{"compound": "AgCu2GaS4", "space_group": "Pmn21, no. 31", "system": "neutral vacancy on the Cu sublattice, 32-atom simulation cell", "method": "DFT-r2SCAN", "average outward displacement of the defect's nearest neighbors [angstrom]": -0.008, "maximum change in position of a host atom [angstrom]": 0.082}
{"compound": "HfTaW2Si2", "space_group": "Fmm2, no. 42", "system": "neutral Ta-on-W antisite defect, 36-atom simulation cell", "method": "DFT-r2SCAN", "average outward displacement of the defect's nearest neighbors [angstrom]": 0.011, "maximum change in position of a host atom [angstrom]": 0.070}
{"compound": "Hf2ZrSe2Te4", "space_group": "P3m1", "system": "neutral Se-on-Zr antisite, 36-atom cell", "method": "r²SCAN+D3(BJ)", "average outward displacement of the defect's nearest neighbors [angstrom]": 0.037, "maximum change in position of a host atom [angstrom]": 0.182}
{"compound": "La5PSe4", "space_group": "I4/mmm, no. 139", "system": "neutral vacancy on the Se sublattice (site 1 of 2), 30-atom simulation cell", "method": "DFT-r2SCAN", "average outward displacement of the defect's nearest neighbors [angstrom]": -0.009, "maximum change in position of a host atom [angstrom]": 0.044}
{"compound": "NbSnS2Se2", "space_group": "P-3m1, no. 164", "system": "neutral vacancy on the Se sublattice, 24-atom simulation cell", "method": "r²SCAN+D3(BJ)", "average outward displacement of the defect's nearest neighbors [angstrom]": 0.382, "maximum change in position of a host atom [angstrom]": 0.432}
{"compound": "Ta12V", "space_group": "R-3m", "system": "neutral V vacancy, 52-atom cell", "method": "DFT-r2SCAN", "average outward displacement of the defect's nearest neighbors [angstrom]": -0.270, "maximum change in position of a host atom [angstrom]": 0.323}
{"compound": "TaWS2Se2", "space_group": "P3m1", "system": "neutral Ta vacancy, 24-atom cell", "method": "r²SCAN+D3(BJ)", "average outward displacement of the defect's nearest neighbors [angstrom]": 0.058, "maximum change in position of a host atom [angstrom]": 0.518}
{"compound": "HfPtAl", "space_group": "P-62c, no. 190", "system": "neutral vacancy on the Al sublattice, 36-atom simulation cell", "method": "DFT-r2SCAN", "average outward displacement of the defect's nearest neighbors [angstrom]": -0.031, "maximum change in position of a host atom [angstrom]": 0.115}